Simulation summary

Formula & Space group & System & Method & Remark & Result \\
\hline
rhombohedral Cs₄I₁₂SnZr & R3̄m & +0.75% biaxial strain in the (11-20) plane & rev-vdW-DF2 & doubtful & hole conductivity effective mass (directional harmonic mean) 1.016 m_0 \\
MgZnSeTe & Pmm2 & +1% biaxial strain in the (001) plane & DFT-PBEsol & - & lowest zone-center optical phonon frequency (negative if imaginary) 55.38 cm⁻¹ \\